HSE06 on r2SCAN+rVV10 geometries predicts that Zn0.67Mg0.33O:La with compensating cation vacancies, layered hexagonal with the layers fixed flat, cation-site fractions 4.17% La and 2.08% vacant (stress-free, one quasi-random Zn29Mg16La2O48 cell) (remark: not checked against measurements) has an energy relative to the wurtzite phase of 55.1 meV per formula unit.
DFT (PBEsol) gives zinc blende GaN with Be on 4.17% of the cation sites and Ge on 4.17% of the cation sites (stress-free, one quasi-random Ga44Be2Ge2N48 cell) (remark: not checked against measurements) an energy relative to the wurtzite phase of 16.6 meV per formula unit.
r2SCAN+rVV10 gives Al-doped rocksalt Zn0.67Mg0.33O with Al on 8.33% of cation sites and charge-compensating cation vacancies on 4.17% (stress-free, one quasi-random Zn26Mg16Al4O48 cell) (remark: this method missed its lab check) an energy relative to the wurtzite phase of -36.8 meV per formula unit.
DFT (r2SCAN) predicts that cubic zinc-blende ZnO with Sc substituted on 12.5% of the cation sites and 6.25% of the cation sites left vacant for charge compensation (stress-free, one quasi-random Zn39Sc6O48 cell) (remark: not checked against measurements) has an energy relative to the wurtzite phase of 34.6 meV per formula unit.
DFT (r2SCAN) predicts that AlN with dual cation substitution by Be (4.17%) and Zr (4.17%) in the layered-hexagonal (h-BN-type) phase, layers held planar (stress-free, one quasi-random Al44Be2Zr2N48 cell) (remark: not checked against measurements) has an energy relative to the wurtzite phase of 211.1 meV per formula unit.
r2SCAN+rVV10 predicts that cubic zinc-blende AlN with 8.33% of the cations substituted by Li and 8.33% by P (stress-free, one quasi-random Al40Li4P4N48 cell) (remark: not checked against measurements) has an energy relative to the wurtzite phase of -37.5 meV per formula unit.
DFT (LDA) gives AlN with dual cation substitution by In (4.17%) and Y (4.17%) in the layered-hexagonal (h-BN-type) phase, layers held planar (stress-free, one quasi-random Al44In2Y2N48 cell) (remark: not checked against measurements) an energy relative to the wurtzite phase of 201.4 meV per formula unit.
DFT (LDA) predicts that rock salt ZnO with Na on 8.33% of the cation sites and Al on 8.33% of the cation sites (stress-free, one quasi-random Zn40Na4Al4O48 cell) (remark: the same calculation in r2SCAN+rVV10 missed its lab check) has an energy relative to the wurtzite phase of 100.9 meV per formula unit.